Calculated properties

HSE run on CdHfO3 in Pnma finished: calculated energy band gap = 4.05 eV